Simulation summary

exchange equilibrium [MoO3(C2H4NO2)(OH)]^2- + C2H5NO2 <=> [MoO3(C2H4NO2)2]^2- + H2O in aqueous medium, ligand, in any protonation state: glycinate / ωB97M-V/C-PCM//B3LYP-D4 with no outer waters (remark: not checked against measurements, and ωB97M-V/SMD's mean absolute error on binding constants is 8.1 log units) / log10 of the equilibrium constant at 25 °C: 6.3
the aqueous equilibrium [NbO(OH)3(H2O)2] + C2H2O4 ⇌ [NbO(C2O4)(OH)(H2O)2] + 2 H2O, ligand, in any protonation state: oxalate / PBE0-D3(BJ)/SMD//B3LYP-D4 with 12 explicit outer waters (remark: not checked against measurements, and ωB97M-V/SMD's mean absolute error on binding constants is 1.8 log units) / log10 of the equilibrium constant at 25 °C: 9.5
the aqueous equilibrium [Si(C2O4)(OH)3]⁻ + C2H2O4 ⇌ [Si(C2O4)2(OH)(H2O)]⁻ + H2O, ligand, in any protonation state: oxalate / ωB97M-V/SMD//B3LYP-D4 with 12 explicit outer waters plus a DLPNO-CCSD(T) correction found without them (remark: not checked against measurements, and ωB97M-V/SMD's mean absolute error on binding constants is 1.8 log units) / log10 of the equilibrium constant at 25 °C: 3.2
the aqueous equilibrium [AsO2(OH)2]⁻ + H2O2 ⇌ [AsO2(HO2)(OH)]⁻ + H2O, ligand, in any protonation state: peroxide / r²SCAN-D4/SMD//B3LYP-D4 with 12 explicit outer waters (remark: not checked against measurements, and ωB97M-V/SMD's mean absolute error on binding constants is 1.8 log units) / log10 of the equilibrium constant at 25 °C: -2.9